Computed values

crystal & case & functional & remark & ΔG of reaction (25 °C) [kJ mol⁻¹] \\
\hline
Si(NH$_2$)$_3$(NHSiH$_3$) + H$_3$PO$_4$ → NH$_3$ + Si(NH$_2$)$_2$(NHSiH$_3$)(OP(O)(OH)$_2$) in aqueous solution & 1 molar in pure water, molecules treated as undissociated, explicit solvent omitted & LC-ωPBE-D3(BJ)/SMD//B3LYP-D4 & checked against only a few measurements & -83.8 \\
reaction of CH$_3$C(O)OOH with GeHF(SiH$_3$)$_2$ in water to give CH$_3$COOH and GeF(OH)(SiH$_3$)$_2$ & 1 molar in pure water, molecules treated as undissociated, explicit solvent omitted & PBE0-D3(BJ)/SMD//B3LYP-D4 & checked against only a few measurements & -367.9 \\